With PBEsol ΔSCF on r2SCAN+rVV10 geometries, we obtain for an Al atom (in AlBr; bonded to Br, and to 3 O of the surface) of the adsorbed product of the step O-H* + O-AlBr2* → (O)2AlBr* + HBr (earlier: AlBr3 monomer binds at O-H and loses Br as HBr) on hydroxylated α-Al₂O₃(0001) (15.3 bridging OH/nm²) (coverage 0.73 per nm²) (remark: its lab check passed, but had no case like this; the product may have lower forms) a binding energy offset of the aluminum 2p3/2 photoemission peak from the substrate's own peak of 0.43 eV.